First-principles data

According to r²SCAN, Hf4AlBi2 (I4/mcm) has an unsigned on-site spin magnetic moment (Hf, w/ SOC) of 0.24 μB and a total spin magnetization with SOC of 1.88 μB per formula unit.
According to r2SCAN+rVV10, CsRbCeBr6 (#163) has a formation energy relative to the convex hull of 76 meV/atom, a cohesive energy (E_coh) of 3.53 eV/atom and a density of 3.55 g cm⁻³.
At the r2SCAN+rVV10 level, Y3InO (Ama2) shows a stiffness coefficient c11 of 126 GPa, a stiffness coefficient c12 of 36.4 GPa, a stiffness coefficient c13 of 40.1 GPa, a stiffness coefficient c22 of 99.3 GPa, a stiffness coefficient c23 of 31.9 GPa and a stiffness coefficient c33 of 93.1 GPa.
At the r2SCAN+U+rVV10 level, V3ICl7 (#156) shows an average QTAIM charge of V of 1.62 e, an average QTAIM charge of I of -0.42 e and an average QTAIM charge of Cl of -0.63 e.
According to r²SCAN, Nb3Mn (#63) has a Nb 4d orbital occupancy per atom of 4.3, a centroid of the occupied Nb 4d PDOS (EF = 0) of -1.89 eV, a Mn 3d orbital occupancy per atom of 5.6 and a centroid of the occupied Mn 3d PDOS (EF = 0) of -2.40 eV.
According to r²SCAN, Rh5Ga2Si (Pbam) has a Re(ε) at 633 nm of 1.2 and an imaginary permittivity ε″ at 633 nm of 31.
According to r2SCAN+rVV10, CsRb2YBr6 (P21/c) has a Vzz at the Cs nucleus of 5.17 ×10²¹ V/m², a cesium electric field gradient (EFG) asymmetry parameter of 0.81, a Cs NQCC (absolute value) of 0.429 MHz, a highest-frequency Cs NQR line of 0.085 MHz, a Vzz at the Rb nucleus of 2.72 ×10²¹ V/m² and a rubidium electric field gradient (EFG) asymmetry parameter of 0.53.
According to r²SCAN, RbAg3Zn4F12 (#204) has an energy separation ΔE to the next valence band of 0.00 eV.
According to r2SCAN+U+rVV10, VCl3 (#2) has an effective mass mn* for electrons 4° away from [10−1] of 6.6 mₑ, an effective electron mass at 16° to the b* axis of 20 mₑ and an effective mass mn* for electrons 4° away from [111] of 46 mₑ.
According to r²SCAN, elpasolite Rb2NaGdF6 has a Rb 4p orbital occupancy per atom of 6.0, an occupied Rb 4p band center relative to the valence band maximum of -7.90 eV, a Gd 5d orbital occupancy per atom of 1.1, an occupied Gd 5d band center relative to the valence band maximum of -2.15 eV, a Gd 4f orbital occupancy per atom of 7.1 and an occupied Gd 4f band center relative to the valence band maximum of -0.63 eV.
According to r²SCAN, Ca6Au5In (Cmmm) has a density of electronic states at εF of 0.64 per eV per atom.
According to r²SCAN, SrNi2Al5 (#71) has a strontium 4d density of states at the Fermi energy per eV per strontium atom of 0.28, a nickel 3d density of states at the Fermi energy per eV per nickel atom of 0.30 and an aluminum 3p density of states at the Fermi energy per eV per aluminum atom of 0.25.
According to r2SCAN+rVV10, BaSr2CaCl8 (#47) has an average electron effective mass of 0.86 mₑ.
According to r²SCAN, Ca2YNpN4 (#10) has a Vzz at the Y nucleus of -8.10 ×10²¹ V/m² and an yttrium electric field gradient (EFG) asymmetry parameter of 0.58.
According to r2SCAN with spin–orbit coupling, HfTeSe (C2/m) has a SOC-corrected r2SCAN band gap of 0.00 eV.
At the r²SCAN level, Am2(CN2)Cl2 (#12) shows a calculated band gap of 0.82 eV.
According to r2SCAN shifted to the HSE06 gap with spin–orbit coupling, Ag2BiCl5 (#15) has an index of refraction at 589 nm for light polarized 23° from the c-axis of 2.27, a n(589 nm) at 42° from the a axis of 2.32 and a refractive index along the b axis at 589 nm of 2.37.
According to r2SCAN+rVV10, C13H8CuF3N2Se (C2/m) has an average electron effective mass of 2.30 mₑ.
According to r2SCAN+rVV10, C12H17FN2O3 (#2) has a formation energy relative to the convex hull of 176 meV/atom, a cohesive energy (E_coh) of 4.66 eV/atom and a density of 1.44 g cm⁻³.
According to r2SCAN+rVV10 shifted to the HSE06 gap, C11H14BrNO2 (#2) has a refractive index extrapolated to infinite wavelength of 1.73, an ε_inf of 3.00, a n(589 nm) of 1.77, an optical anisotropy Δn in the long-wavelength limit of 0.302, a refractive-index anisotropy at 589 nm of 0.336 and an Abbe number (νd) of 27.
At the r2SCAN+rVV10 level, C9H13N3O5 (#4) shows a C 2p orbital occupancy per atom of 2.6, an occupied C 2p band center relative to the valence band maximum of -5.36 eV, a H 1s orbital occupancy per atom of 0.6, an occupied H 1s band center relative to the valence band maximum of -5.33 eV, an O 2p orbital occupancy per atom of 4.6 and an occupied O 2p band center relative to the valence band maximum of -3.58 eV.
At the r²SCAN level, Re3B (#63) shows a rhenium 5d density of states at the Fermi energy per eV per rhenium atom of 0.67 and a boron 2p density of states at the Fermi energy per eV per boron atom of 0.092.
At the r²SCAN level, WMo2 (#65) shows an ε2^inter(0.5 eV) of 53, an ε2^inter(0.75 eV) of 32, an ε2^inter(1 eV) of 25, an ε2^inter(1.25 eV) of 20, an ε2^inter(1.5 eV) of 22 and an ε2^inter(2 eV) of 26.
According to r²SCAN, Hf6N (#162) has a Vzz at the Hf nucleus of -16.7 ×10²¹ V/m², a hafnium electric field gradient (EFG) asymmetry parameter of 0.27, a Hf NQCC (absolute value) of 1357 MHz, a highest-frequency Hf NQR line of 289 MHz, a Vzz at the N nucleus of -0.36 ×10²¹ V/m² and a nitrogen electric field gradient (EFG) asymmetry parameter of 0.00.